compound & case & method & remark & O K-edge σ$_{abs}$ at peak 1 of 3 [Mb] & maximum cross-section σ$_{max}$ of O K-edge absorption peak 2 of 3 [Mb] & O K-edge NEXAFS cross section at the 3rd of 3 maxima [Mb] \\
\hline
amorphous InGaZnO_x (In/Ga/Zn molar ratio 3/1/1) & O atom (neighbours Zn at 1.93 Å (which has 4 O), In at 2.10 Å (5 O), In at 2.18 Å (6 O), In at 2.22 Å (6 O)), defect-free, quenched sample 5, 1 eV broadening, energy scale calibrated to ZnO's measured peak & LAK with a full core hole on r2SCAN geometries & not checked against measurements; a learned potential made the glass & 1.09 & 0.78 & 0.74 \\